Computed values

According to SevenNet-0+D3(BJ) (machine-learned potential), HfTiO₄ in Cmmm, #65 has a volume of 11.5 A^3/atom. Experimentally, AgGaS2 (I-42d) has a = 5.755, c = 10.28 Å (chalcopyrite, 298 K). At the GGA-PBE level, chalcopyrite AgGaS₂ in I4̄2d, #122 shows a lattice constant a of 5.772 angstrom and a cell parameter along the c axis of 10.62 angstrom. At the optB88-vdW level, a neutral Ge vacancy in SnGeO4 in Pmn21 (24-atom cell, from the pure elements) (remark: doubtful: it includes the strain energy of another functional's geometry) shows a formation energy E_f of 11.29 eV. At the DFT-LDA level, a nanosheet of TaNbSe₂Te₂ in Cm, #8 (1-layer) shows an average DOS within approximately ±0.2 eV of the Fermi level of 0.857 states/eV per atom. At the r²SCAN level, the neutral Hᵢ defect in HfTe₂ in P3̄m1, #164 (cell size N_atoms = 27) shows an average DOS within approximately ±0.4 eV of the Fermi level of 0.213 states/eV per atom. According to GGA-PBE, the (100) face of ZrTiN in Pmn2₁, #31 (7.9 Å slab) has a work function of 3.08 eV. At the PBE+D3(BJ) level, the (010) face of lautite (CuAsS) (3.8 Å slab) (remark: doubtful: it includes the strain energy of another functional's geometry) shows a specific surface energy of 0.63 J/m². At the PET-OMat-S (machine-learned potential) level, the (001) face of Pd₂SiGe in P2₁, #4 (21.4 Å slab) shows a specific surface energy of 0.73 J/m².